DFT results

* Ca3Cu2Mn2As4 [P-3m1], Zn substituting for As (3-fold site), 1 in 12: GGA-PBEsol (remark: doubtful) total spin magnetic moment of the cell 0.320 Bohr magnetons
* hexagonal Ba3 C3 N3 Rh1 [P63/m], C-site B, substitution level 1/12: r²SCAN+D3(BJ) (remark: doubtful: the moment doesn't fit the electron count, so bands are partly filled on this k-mesh) total spin magnetic moment of the cell 0.780 Bohr magnetons, maximum site-projected spin moment 0.068 Bohr magnetons
* LiTl2FeF6 [Fm-3m], neutral Fe vacancy, 40-atom cell: r²SCAN+rVV10 (remark: doubtful: the cell isn't fully relaxed) total spin magnetic moment of the cell 16 Bohr magnetons, maximum site-projected spin moment 4.149 Bohr magnetons
* cubic Cs2 F6 Na1 Tl1 [Fm-3m], neutral Na-site vacancy, periodic cell with 40 atoms: PBEsol+D3(BJ) total spin magnetic moment of the cell 1 Bohr magnetons, maximum site-projected spin moment 0.093 Bohr magnetons
* stannite Cu2HgSnTe4, Sn-site vanadium, substitution level 1/4: LDA (remark: doubtful) total spin magnetic moment of the cell 0.000 Bohr magnetons, maximum site-projected spin moment 0.000 Bohr magnetons
* cubic Ni1 O1 [Fm-3m], O-site H, substitution level 1/16: r²SCAN (remark: not the ground state) total spin magnetic moment of the cell 31 Bohr magnetons, maximum site-projected spin moment 1.695 Bohr magnetons
* rhombohedral As4 Ga7 P3 [R3m], neutral As-site vacancy (site 2 of 4), periodic cell with 42 atoms: LDA (remark: doubtful) total spin magnetic moment of the cell 0.002 Bohr magnetons, maximum site-projected spin moment 0.000 Bohr magnetons
* orthorhombic O4 Sn1 Sr2 [Cmce], Sn-site Ga, substitution level 1/4: WC total spin magnetic moment of the cell 0.998 Bohr magnetons, maximum site-projected spin moment 0.213 Bohr magnetons